First-principles data

Fluorine trapped by the nitrogen vacancy in tantalum mononitride [P6̄2m, hexagonal] (F at a site neighboring 5 Ta) was studied in r2SCAN, where its d_min(F-Ta) equals 2.09 angstrom and its distance from F to the nearest ideal N lattice site (vacant) equals 0.07 angstrom. the gas-phase reaction AlH(CH3)Br → AlHBr + CH3 was studied in a collision-limit estimate on r²SCAN-D4//PBE0-D3(BJ) with Lindemann falloff (remark: not checked against measurements), where its upper-limit log10 k (k in s⁻¹) at 300 °C with 100 Pa of N₂ as bath gas equals -12.1. the appearance of Sr⁺ from gas-phase SrH under electron impact (co-products: H + 2 e⁻) was studied in B2GP-PLYP-D3(BJ)//ωB97X-D3(BJ) (remark: not checked against measurements), where its thermochemical threshold Eth(0 K) equals 7.23 eV. the BHCl₂ adsorbate on Rh(111) was studied in RPBE//rev-vdW-DF2 (remark: the same calculation in rev-vdW-DF2 missed its lab check), where its energy of adsorption (negative = exothermic) equals -0.66 eV and its E_form (ref. HCl(g), BH₃(g), H₂(g)) equals -2.28 eV. The etch step (*O)3SiF + HF(g) → (*O)2SiF2 + *OH (HF breaking the Si-O back bond) on OH-covered amorphous SiO₂ (4.1 nm⁻²) (one Si at the site coordinated before the step to F at 1.59 Å and O at 1.60, 1.63 and 1.63 Å, 1.45 nm² simulation cell) was studied in r²SCAN+rVV10 (remark: one patch of a glass that a learned potential made; one site of one small amorphous model; the reference surface relaxed to a lower form; the surface is metastable, as it has a lower form), where its ZPE(TS) − ZPE(adsorbed state) equals -0.09 eV, its difference in zero-point vibrational energy between the transition state and the separated reactants equals -0.01 eV, its zero-point correction to the adsorption energy before reaction equals 0.08 eV and its ΔE_ZPE for the reaction, from isolated reactants to product equals 0.10 eV. The reaction O-H* + Mo(NtBu)2(NMe2)2 → O-Mo(NtBu)2(NMe2)* + HNMe2 (Mo(NtBu)2(NMe2)2 = bis(tert-butylimido)bis(dimethylamido)molybdenum) at a full inhibitor layer of butylphosphonic acid (bound by BuPO3H2 + OH* → PC4H10O3* + H2O; 5.4 per nm²) on amorphous Al2O3 with 7.2 OH per nm² (1.11 nm² cell) was studied in HSE06-D3(BJ)//r²SCAN+rVV10 (remark: not checked against measurements; crowded by its periodic images; from a constrained structure, not a true saddle; one patch of a glass that a learned potential made; the reference layer relaxed to a lower form; the slab has a lower form), where its activation energy Ea referenced to the adsorbed state equals 18.43 eV. Within r2SCAN, the CsCl-type NiAl(110) / 4 atomic planes of bcc Mo(110) / CsCl-type NiAl(110) junction (written from the bottom layer up, lattice-matched with 4:6:4 surface cells, strains up to 2.5%, close-packed rows misoriented by 16° at the lower interface and 16° at the upper) (remark: an idealized interface) is found to have an interlayer spacing (between the lower NiAl and the Mo) of 2.29 Å, a d_min(Al–Mo) between the lower NiAl and the Mo layer of 2.69 angstrom and a d_min(Ni–Mo) between the lower NiAl and the Mo layer of 2.59 angstrom. The complex of an interstitial O atom and a substitutional P_Al defect in aluminium [Fm3̄m, cubic] (separated by 3.18 Å, 2 host atoms adjacent to both, 4 Al around O, 108-site supercell) was studied in r2SCAN (remark: not checked against measurements), where its E_bind (> 0 attractive, < 0 repulsive) equals 0.125 eV. Within r2SCAN, hafnium dioxide [P2₁/c, monoclinic] (baddeleyite lattice, a < b < c, β = 100°, 1D strain perpendicular to the (100) planes, laterally clamped) is found to have a lowest normal-mode frequency of a small supercell at tensile strain ε = 6% (centre-of-mass translations omitted, negative for an unstable mode) of 2.58 THz and a lowest normal-mode frequency of a small supercell at tensile strain ε = 9% (centre-of-mass translations omitted, negative for an unstable mode) of 2.41 THz. CH₃CH₂CH₃(ads) → CH₃CH₂CH₂(ads) + H(ads) on Si-terminated Mo₃Si(110) was studied in optB88-vdW//rev-vdW-DF2 (remark: not checked against measurements), where its energy of reaction with all species adsorbed separately equals 0.29 eV. Within r²SCAN on r²SCAN+rVV10 geometries, the reaction Si-O + HBr → Si-Br + H-O of one molecule with one Si-O bond in amorphous Si2N2O (at one 1.63 Å bond picked as typical, with the attacked Si bonded to 2 O and 2 N, and the leaving O to 2 Si at an angle of 135° to the bond) (remark: the same calculation in r2SCAN+rVV10 missed its lab check on reaction energies; a learned potential made the glass) is found to have a product-state energy with the free molecule plus empty glass as the zero of energy (negative = more stable) of 2.54 eV. The reaction HCl(g) → Cl(surface) + 1/2 H2(g) on initially clean Ir(111) after adsorption of 7.9 Cl atoms per nm² (0.76 nm^2 surface supercell) was studied in r²SCAN+rVV10 (remark: this method missed its lab check), where its average reaction energy from zero to this coverage equals -0.91 eV. Within rev-vdW-DF2, one Rh atom on free-standing monolayer 1H-TaS2 with one S vacancy in the upper face (where it lands from below) is found to have a QTAIM charge of Rh of -0.27 e, a Hirshfeld atomic spin moment, Rh of 0.00 μB, a M_tot of 0 μB, a shortest Rh–S interatomic distance of 2.34 angstrom and a shortest Rh–Ta interatomic distance of 2.56 angstrom. Within r2SCAN, an O atom (bonded to 1 Ga and 2 Zn; 2.67 Å from the defect) at interstitial H (charge -1; as a hydroxyl; nearest metals Ga at 2.2 Å, Zn at 2.4 Å, In at 2.7 Å, Ga at 2.8 Å and Zn at 2.9 Å) in low-density amorphous InGaZnO₄ (5.53 g/cm³) (remark: not checked against measurements; a learned potential made the glass; metals trap two of the electrons, and in HSE06 such forms are almost never as stable as charge +1; includes a lasting rearrangement of the glass; without the cell's charged background, about 0.2 eV higher per unit of positive charge; with the core hole its sign may differ) is found to have an O 1s XPS binding energy shift (initial-state approximation) referenced to the mean of all O sites in the defect-free film of -0.13 eV and an initial-state O 1s core-level binding energy shift relative to the same atom in the defect-free structure of -0.01 eV. A C atom (bonded to 3 H and C) of intact adsorbed acetylacetone (enol) on bare Ru(0001) (coverage 0.99 per nm²) was studied in PBEsol ΔSCF on r²SCAN+rVV10 geometries (remark: its lab check passed, but had no case like this), where its binding energy Eb of the carbon 1s level with respect to the Fermi energy after calibration to one experimental line equals 284.73 eV. Within r2SCAN, oxygen interstitial defect in amorphous In-Ga-Zn oxide of metal composition In:Ga:Zn = 4:1:1 (at a site where it rests at charge 0 as a peroxide ion, with O bonded to In at 2.12 Å, In at 2.29 Å, and O bonded to Ga at 2.07 Å, In at 2.17 Å, In at 2.49 Å, Fermi level at the conduction band minimum, against ½O2) (remark: a learned potential made the glass; not checked against measurements, and a related check on crystals missed; one site in one model; includes a lasting rearrangement of the glass) is found to have an E_form, charge state -2 of -0.66 eV. the gas-phase reaction SiMe3(OMe) + NH3 → SiMe3(NH2) + MeOH was studied in PBE0-D3(BJ) (remark: not checked against measurements), where its ΔH_298K for the reaction equals 47.1 kJ mol⁻¹ and its entropy of reaction, ΔS_rxn (T = 298 K, P = 1 bar) equals 17 J/(mol K). Within DD-r²SCAN, a Mg_Si-v_N pair in beta-trisilicon tetranitride (N site surrounded by 3 Si atoms averaging 1.73 Å away, m_tot(q = 0) = 1 μB, m_tot(q = -1) = 0 μB) (remark: one charge is never the lowest (negative U); from an extrapolated curve; such values missed their lab check) is found to have a Franck–Condon energy EFC in final charge state 0, from the ground-state geometry of initial charge state -1 of 1.45 eV and an electron–phonon coupling strength (Huang–Rhys factor) in charge state 0, from the geometry of charge state -1 of 40. Within HSE06, HfNiAl [P6̄2m, hexagonal] (r²SCAN geometry) is found to have an average carrier speed at the Fermi level of 5.81 ×10⁵ m/s. Within r²SCAN-D4//ωB97X-D3(BJ), I⁺ fragment ion production via e⁻ + POI₂ → POI + I⁺ + 2e⁻ in the gas phase (remark: not checked against measurements) is found to have a thermochemical threshold Eth(0 K) of 11.28 eV. the gas-phase dissociative ionization e⁻ + SiCl3(dmae) → SiCl2(dmae) + Cl⁺ + 2 e⁻ (dmae: 2-dimethylaminoethoxo) was studied in ωB97M-V//ωB97X-D3(BJ) (remark: not checked against measurements), where its thermochemical threshold Eth(0 K) equals 17.59 eV. Within PBEsol, aluminum–titanium divacancy in Al₂Ti [Cmmm, orthorhombic] (with lattice parameters ordered a < b) (remark: not checked against measurements) is found to have an Eb for Al vacancy and Ti vacancy (isolated defects minus complex) of 0.14 eV. the electron-attachment-induced cleavage of vapor-phase SnF(NH₂)₃ into neutral Sn(NH₂)₃ and the atomic fluorine anion was studied in PBE0-D3(BJ)//ωB97X-D3(BJ) (remark: not checked against measurements), where its thermochemical threshold Eth(0 K) equals 1.61 eV. Sc vacancy in Al3Sc [Pm-3m] was studied in r2SCAN (remark: not checked against measurements; a lower path may exist), where its ΔVm equals 12.3 Å3, its Vineyard prefactor equals 160 THz and its absolute value of the saddle-point imaginary phonon frequency equals 2.8 THz.